- bare, unpassivated (1̄11) surface of the monoclinic polymorph of ZrO₂, surface O atom (bonded to 2 Zr, and to Al of the adsorbate; level with the adsorbate-free surface's top heavy atom) beside intact adsorbed AlMe2Cl, coverage 0.75 per nm²: r2SCAN+rVV10 shortest bond length O-Zr 2.07 Å, longest bond length O-Zr 2.14 Å, bond length O-Al (to the adsorbate) 1.76 Å